Simulation summary

With r2SCAN meta-GGA, we obtain for a (11-20) slab of MgNi₄P₂ [R-3m] (3.8 Å thin film) a mean nearest-neighbour distance of 2.242 Å, a film thickness measured between the outermost atomic centers of 1.904 Å and a shortest interatomic distance of 2.161 Å.

Calculations on Mg₈Ga [I4/mmm] with r2SCAN meta-GGA yield a lattice parameter along the a axis of 9.340 Å, a c of 4.414 Å, a volumetric mass density of 2.279 g/cm^3, a mean nearest-neighbour distance of 3.043 Å and an average distance between Mg and its 12 nearest neighbours of 3.122 Å.

Calculations on a neutral Ta vacancy (site 4 of 5) in Hf2Ta5MoC6 [P1] (28-atom cell) with DFT (PBEsol) yield a mean density of states in a window of roughly ±0.4 eV centred on E_F of 0.345 states/eV per atom.

Calculations on TiW4Si10 [I4/mmm] with r2SCAN+SOC yield a mean density of states in a window of roughly ±0.4 eV centred on E_F of 0.186 states/eV per atom.

With DFT (PBEsol), we obtain for a (110) slab of Sc₂InAlN₄ [P4mm] (4.5 Å thin film) an electron affinity of 2.55 eV.

With DFT (PBEsol), we obtain for a (010) slab of SrSO₃ [P2₁/m] (7.9 Å thin film) a surface energy γ of 0.59 J/m^2.

With DFT-LDA, we obtain for PdAuAg₄ [C2/m] a mean density of states in a window of roughly ±0.2 eV centred on E_F of 0.269 states/eV per atom.

Calculations on a 2D sheet of InGa₂Te₃ [Cm] (1 ML) with PET-OMat-S+D3(BJ) (machine-learned potential) yield an E_f of -0.22 eV per atom.

With PET-OMAD-S (machine-learned potential), we obtain for Ti₂Al₃Pt₃ [Pmmn] a Θ_D (elastic) of 345.6 K.

Calculations on a 2D sheet of InGaSe₃ [Cmc2₁] (2 monolayers) with HSEsol yield a computed band gap of 1.94 eV.

Calculations on a neutral ruthenium antisite on the aluminum site in RuCoAl [F-43m] (supercell size: 24 atoms) with r2SCAN meta-GGA yield a mean outward NN displacement Δr around the defect of -0.054 Å and a largest displacement magnitude among host-lattice atoms of 0.065 Å.

With MS2, we obtain for Te substituting for P (site 3 of 3) in Al3NP2 [P-4m2] (1 in 16) (remark: doubtful) a cell spin magnetic moment of 0.090 μB and a maximum spin magnetic moment on a single atom of 0.001 μB.

Calculations on Ca₄Pd₄AsP₃ [Fmm2] with SOGGA (remark: doubtful: it includes the strain energy of another functional's geometry) yield a mixing enthalpy with respect to P-6m2 CaPdAs and P-6m2 CaPdP of 1.226 meV/atom.

Calculations on phosphorus incorporated on the sulfur sublattice (next to 4 Cd) in ordered Cd₀.₅Zn₀.₅S [Pmm2] (site fraction 1/12) with M06-SX yield a computed max. energy gap near E_F of 1.430 eV and a computed HOMO-LUMO gap of 0.000 eV.

Calculations on Mg₂CdZnO₄ [P-4m2] with r2SCAN meta-GGA yield a lattice parameter along the a axis of 3.307 Å and a c of 9.372 Å.

Calculations on a neutral potassium vacancy (12-fold site) in K₈Na₃Tl₁₃ [R-3m] (supercell size: 24 atoms) with WC yield a mean density of states in a window of roughly ±0.4 eV centred on E_F of 0.511 states/eV per atom.

Calculations on gold incorporated on the hafnium sublattice in tetragonal perovskite SrHfO₃ (site fraction 1/8) with r2SCAN meta-GGA yield a cell spin magnetic moment of 1 μB and a maximum spin magnetic moment on a single atom of 0.420 μB.

Calculations on a (11-20) slab of RuCu (ca. 8 Å thick, outermost ruthenium exchanged for iridium) with DFT-LDA yield a workfunction of 4.73 eV.

With DFT (PBEsol), we obtain for a (11-20) slab of Ca₂Cu₂PAs [P-6m2] (6.1 Å thin film) a computed lowest direct band-gap energy E_dir of 0.373 eV.

Calculations on Rb2TiSb2 [Ibam] with DFT (PBEsol) (remark: doubtful: the gap is so narrow that the bands may be inverted) yield a m_e* of 1.33 m_e.

Calculations on Sc substituting for Zr in a sheet of Hf2ZrS4Se2 (1 in 4) with HSE06 hybrid DFT yield a workfunction of 6.64 eV.

Calculations on the (0001) surface of RhPt2Ga2 [P-3m1] (10.4 Å film) with r2SCAN meta-GGA (remark: doubtful) yield a workfunction of 4.90 eV.

With PET-OMat-S (machine-learned potential), we obtain for the (10-11) surface of Ni3Cu2 [R-3m] (6.4 Å film) a surface energy γ of 2.09 J/m^2.

With r2SCAN+SOC, we obtain for a neutral scandium antisite on the aluminum site in Sc₃RuAl₂ [P4/mmm] (supercell size: 24 atoms) a mean density of states in a window of roughly ±0.4 eV centred on E_F of 0.521 states/eV per atom.